hexagonal Pd2Ge (P-62m): theory against experiment

Lattice constant c. Calculations give 3.464 Å with HSE06, 3.549 Å with r²SCAN-L, 3.501 Å with r2SCAN, 3.47 Å with r²SCAN0, 3.494 Å with r²SCAN+rVV10, 3.506 Å with PBE, 3.43 Å with vdW-DF3-opt2, 3.407 Å with LDA, 3.48 Å with OFR2, 3.419 Å with HSEsol, 3.492 Å with r²SCAN+D4, 3.406 Å with PBEsol, 3.473 Å with PBE0 and 3.545 Å with RPBE. Measurements give 3.386 Å (Fe2P type) and 3.408 Å (Fe2P type).

Density. Calculations give 10.73 g/cm³ with PBEsol, 10.5 g/cm³ with r2SCAN, 10.97 g/cm³ with LDA, 10.63 g/cm³ with r²SCAN+rVV10, 10.8 g/cm³ with revTPSS and 10.25 g/cm³ with PBE. In the lab it is 10.69 g/cm³ (Fe2P type, X-ray density).

Lattice constant a. Calculations give 6.795 Å with revTPSS, 6.611 Å with SCAN, 6.794 Å with revPBE, 6.763 Å with PBE, 6.743 Å with vdW-DF-cx, 6.697 Å with PBEsol, 6.685 Å with MS2, 6.682 Å with r2SCAN, 6.638 Å with r²SCAN0, 6.761 Å with optB86b-vdW, 6.634 Å with HSEsol, 6.68 Å with PBE0, 6.63 Å with LDA and 6.595 Å with HSE06. In the lab it is 6.712 Å (Fe2P type), 6.67 Å (C22) and 6.673 Å (Fe2P type).